Q: What does B3PW91 give for BaSnSb2O8 (C2/m)?
A: The computed band gap is 3.86 eV.

Q: What does EAM (force field) give for the Pt-Pd-Co compound Pt2PdCo3 (P3m1)?
A: The lowest optical phonon at the zone centre (negative if imaginary) is 49.61 cm⁻¹.

Q: What does SCAN give for BAl3Sb2As2 (Cmm2) (remark: doubtful: it includes the strain energy of another functional's geometry)?
A: The formation energy is -0.11 eV per atom.

Task: estimate the PET-OMat-S (machine-learned potential) result for CaTaNbCo3 (I4/mmm).
Answer: volume 16.3 Å³ per atom

Q: What does DD-RSH-CAM give for gallium aluminum phosphide (GaAl3P4) (Pmm2) (under biaxial strain of -0.75% in the (100) plane)?
A: The computed band gap is 2.25 eV.

Q: What does PET-OMat-S (machine-learned potential) give for the Gd-Fe-In compound Gd3FeIn (Pm-3m)?
A: The bulk modulus is 37 GPa.

Task: estimate the PET-MAD-S 1.6 (machine-learned potential) result for copper silver chromium oxide (CuAgCrO4) (I-4).
Answer: bulk modulus 65 GPa

Task: estimate the AM05 result for rock-salt barium oxide.
Answer: mean electron effective mass 0.48 electron masses
Experiment gives BaO (phase not stated) an electron mass of 0.59 m_e (600 K, Hall mobility).

Task: estimate the PBEsol result for L12 TiPd3 (Pm-3m).
Answer: density of states within about 0.2 eV of the Fermi level 0.557 states/eV per atom, mean Fermi velocity 2.074 10⁵ m/s, shear modulus (Hill average) 102.4 GPa, Young's modulus (Hill average) 264.0 GPa, elastic constant C11 307.3 GPa and elastic constant C12 159.0 GPa

Task: estimate the HSE06+D3(BJ) result for Te2Se (P63mc) (started as P63mc) (remark: doubtful: it includes the strain energy of another functional's geometry).
Answer: formation energy 0.09 eV per atom

Q: What does LAK give for Nb2MoAl (P42/mmc)?
A: The density of states within about 0.4 eV of the Fermi level is 0.678 states/eV per atom.

Task: estimate the MACE-MPA-0+D3(BJ) (machine-learned potential) result for 1T-Lu2CCl2 (P-3m1).
Answer: bulk modulus 37 GPa

Q: What does PET-OMat-S (machine-learned potential) give for palladium iron boride (PdFe2B) (Cmcm)?
A: The lowest optical phonon at the zone centre (negative if imaginary) is 118.5 cm⁻¹.

Task: estimate the optB88-vdW result for NbSn3S5Se3 (Cm).
Answer: density of states within about 0.4 eV of the Fermi level 0.321 states/eV per atom

Q: What does r²SCAN give for In3Ga3AsSb5 (Pmm2)?
A: The formation energy is 0.03 eV per atom.

Q: What does LDA give for tantalum indium tin carbide (Ta4InSnC2) (P-6m2)?
A: The density of states within about 0.2 eV of the Fermi level is 0.433 states/eV per atom.